First-principles data

[MACE-MPA-0 (machine-learned potential)] AuSbTe2 (space group R3m): volume = 29.0 Å³ per atom
[GW (G0W0@PBE)] Bi2Pb2Se5 (space group P-3m1, No. 164): calculated band gap = 0.60 eV